DFT results

We ran r2SCAN on GdLu3S6 (P21/m, monoclinic) (evaluated at temperature T = 600 K) and found that its lattice thermal conductivity along the a axis within a single 100 nm grain is 0.96 W/m-K, its lattice thermal conductivity along the b axis within a single 100 nm grain is 1.8 W/m-K and its lattice thermal conductivity κL of an individual 100 nm crystallite along the c axis is 1.2 W/m-K. We ran r2SCAN on Sr2NCl (strontium nitride chloride) (R-3m, rhombohedral) (evaluated at temperature T = 600 K) and found that its lattice thermal conductivity along the a axis within a single 100 nm grain is 2.1 W/m-K, its lattice thermal conductivity along the b axis within a single 100 nm grain is 2.1 W/m-K and its lattice thermal conductivity κL of an individual 100 nm crystallite along the c axis is 0.99 W/m-K. When Ca2MoO5 (C2) (at 600 K) is calculated with r2SCAN, the lattice thermal conductivity along the a axis within a single 100 nm grain is 2.5 W/m-K, the lattice thermal conductivity along the b axis within a single 100 nm grain is 1.8 W/m-K and the lattice thermal conductivity κL of an individual 100 nm crystallite along the c axis is 2.7 W/m-K. When ordered HfSe1.5S0.5 (P-3m1, trigonal) (evaluated at temperature T = 300 K) is calculated with r2SCAN+rVV10, the lattice thermal conductivity along the a axis within a single 100 nm grain is 5.4 W/m-K, the lattice thermal conductivity along the b axis within a single 100 nm grain is 5.4 W/m-K and the lattice thermal conductivity κL of an individual 100 nm crystallite along the c axis is 0.95 W/m-K. When YGeF7 (P21, monoclinic) (evaluated at temperature T = 300 K) is calculated with r2SCAN, the lattice thermal conductivity along the a axis within a single 100 nm grain is 1.4 W/m-K, the lattice thermal conductivity along the b axis within a single 100 nm grain is 2.0 W/m-K and the lattice thermal conductivity κL of an individual 100 nm crystallite along the c axis is 1.2 W/m-K. When ordered BaHf0.75Ti0.25O3 (Amm2, orthorhombic) (evaluated at temperature T = 600 K) is calculated with r2SCAN, the lattice thermal conductivity along the a axis within a single 100 nm grain is 2.2 W/m-K, the lattice thermal conductivity along the b axis within a single 100 nm grain is 3.0 W/m-K and the lattice thermal conductivity κL of an individual 100 nm crystallite along the c axis is 2.9 W/m-K. We ran r2SCAN+U on NiCoGeO4 (Imma, orthorhombic) (evaluated at temperature T = 600 K) and found that its lattice thermal conductivity along the a axis within a single 100 nm grain is 7.6 W/m-K, its lattice thermal conductivity along the b axis within a single 100 nm grain is 8.3 W/m-K and its lattice thermal conductivity κL of an individual 100 nm crystallite along the c axis is 7.9 W/m-K. We ran r2SCAN on Ga2SeS2 (Imm2, orthorhombic) (evaluated at temperature T = 600 K) and found that its lattice thermal conductivity along the a axis within a single 100 nm grain is 5.8 W/m-K, its lattice thermal conductivity along the b axis within a single 100 nm grain is 2.5 W/m-K and its lattice thermal conductivity κL of an individual 100 nm crystallite along the c axis is 1.8 W/m-K.